Simulation summary

compound & symmetry & case & method & remark & result \\
\hline
copper & Fm-3m & uniaxial tension along [111] superimposed on a constant hydrostatic pressure of 8 GPa, other stress components relaxed, stress and strain relative to the hydrostatic state & r2SCAN meta-GGA & past the first instability in r2SCAN & ΔH at tensile strain ε = 27.5% 403.4 meV/atom; ΔH at tensile strain ε = 30% 452.3 meV/atom \\
carbon & Fd-3m & (111)[11-2] shear with a fixed superimposed hydrostatic pressure of 8 GPa, other stresses relaxed to their hydrostatic values, stress and strain in excess of the hydrostatic preload & r2SCAN meta-GGA & - & enthalpy per atom relative to the unsheared state at a shear strain of 1.4% 1.8 meV/atom; enthalpy per atom relative to the unsheared state at a shear strain of 3.5% 11.2 meV/atom; enthalpy per atom relative to the unsheared state at a shear strain of 7% 43.8 meV/atom; enthalpy per atom relative to the unsheared state at a shear strain of 10.5% 96.1 meV/atom; enthalpy per atom relative to the unsheared state at a shear strain of 14% 166.2 meV/atom; enthalpy per atom relative to the unsheared state at a shear strain of 17.5% 252.1 meV/atom \\
tantalum nitride & P-6m2 & WC-type, [0001] tension under a constant hydrostatic pressure of 4 GPa, other stress components relaxed, stress and strain relative to the hydrostatic state & r2SCAN meta-GGA & past the first instability in r2SCAN & ΔH at tensile strain ε = 32.5% 1767.9 meV/atom; ΔH at tensile strain ε = 35% 1968.1 meV/atom; ΔH at tensile strain ε = 37.5% 2163.8 meV/atom \\
nickel monoaluminide & Pm-3m & uniaxial tension along [100] superimposed on a constant hydrostatic pressure of 8 GPa, other stress components relaxed, stress and strain relative to the hydrostatic state & r2SCAN meta-GGA & - & ΔH at tensile strain ε = 1% 0.5 meV/atom; ΔH at tensile strain ε = 2.5% 2.7 meV/atom; ΔH at tensile strain ε = 5% 9.5 meV/atom; ΔH at tensile strain ε = 7.5% 19.3 meV/atom; ΔH at tensile strain ε = 10% 31.6 meV/atom; ΔH at tensile strain ε = 12.5% 45.3 meV/atom \\